At the PBEsol+DMFT level, CaRuPb2O6 [#146] (R3 ordered phase, 43% dissimilar pairs) shows a largest lasting moment of a d shell in the paramagnet of 1.636 μB and a largest instantaneous moment of a d shell of 2.217 μB.